Simulation summary

r²SCAN+D4 gives a sheet of Bi2Sb2S3Te3 in P2/m (number of layers: 3) a cleavage energy Ecl of 0.23 J/m².

rVV10 predicts that a sheet of MoReS3Se in P2/m (number of layers: 4) has a cleavage energy Ecl of 0.54 J/m².

PET-MAD-S 1.6+D3(BJ) (machine-learned potential) predicts that a sheet of InGa5Se5S in Cm (1L nanosheet) has a cleavage energy Ecl of 0.30 J/m².

rVV10 predicts that a sheet of molybdenum(IV) telluride in P63mc (number of layers: 3) has a cleavage energy Ecl of 0.45 J/m².

optB88-vdW predicts that a sheet of hafnium(IV) sulfide in R-3m (1L nanosheet) has a cleavage energy Ecl of 0.41 J/m².

r²SCAN+D3(BJ) predicts that a sheet of TaSiTe in P4/nmm (2 layers) has a cleavage energy Ecl of 0.56 J/m².

r²SCAN+D3(BJ) predicts that a sheet of NbWSSe3 in Pmn21 (4 layers) has a cleavage energy Ecl of 0.51 J/m².

r²SCAN+D3(BJ) predicts that a sheet of Re2SSe2Te in P-1 (1L nanosheet) has a cleavage energy Ecl of 0.41 J/m².

LDA predicts that a sheet of platinum disulphide in R-3m (1L nanosheet) has a cleavage energy Ecl of 0.39 J/m².

r²SCAN+D3(BJ) predicts that a sheet of GaTe in R-3m (2 layers) has a cleavage energy Ecl of 0.26 J/m².

CHGNet 0.3.0+D3(BJ) (machine-learned potential) predicts that a sheet of tin(IV) oxide in P-3m1 (number of layers: 3) has a cleavage energy Ecl of 0.39 J/m².

r²SCAN+D3(BJ) predicts that a sheet of Sn3Ge2S2Se8 in Cm (number of layers: 2) has a cleavage energy Ecl of 0.34 J/m².